Simulation summary

| Compound | Symmetry | Theory | Average volume per atom [Å^3/atom] |
|---|---|---|---|
| B1 Fe1 N2 | P-6m2, No. 187 | rVV10 | 11.2 |